compound; symmetry; case; method; third-order force as a percentage of the second-order force for classical thermal displacements; percentage of the inverse lifetime of heat-carrying phonons due to four-phonon collisions; coherences' conductivity κC as a percentage of total lattice thermal conductivity
andalusite (Al₂SiO₅); -; evaluated at temperature T = 600 K; r²SCAN; 17; 11; 21
BaCa₄Cu₂N₄; P4/ncc, No. 130; evaluated at temperature T = 300 K; r²SCAN; 19; 5; 10
Mn2CrGeS6; R3; at 300 K; r²SCAN; 19; 5; 9
BiIn2IrO8; Cmmm; at 600 K; r²SCAN; 20; 16; 6